First-principles data

1. clean Co(0001) surface, surface Co atom (bonded to 9 Co, and to Ga of the adsorbate; level with the adsorbate-free surface's top heavy atom; one of 2 alike) beside intact adsorbed GaMe3, areal coverage of 1.19 per square nanometer: RPBE ΔSCF on r²SCAN+rVV10 geometries (remark: its lab check passed, but had no case like this; its calibration, in a metal, may not carry over; at best metastable, as a reacted form is lower; about the mean of a spin-split line) Co 2p3/2 core-level binding energy (CLBE, Fermi-level reference, aligned to one measured peak) 778.15 eV